Simulation summary

## amorphous HfO₂ film surface carrying 6.7 fluorine atoms per nm², reaction HfI2* + F* + HI(g) → HfI3* + HF(g) at a top Hf atom (originally bonded to 5 F and 1 O), lateral cell area of 1.19 nm²
rev-vdW-DF2//r2SCAN+rVV10 results
remark: not checked against measurements; a state may be metastable; one patch of a glass that a learned potential made; the surface is metastable, as it has a lower form
reaction energy of the ligand's uptake: 0.52 eV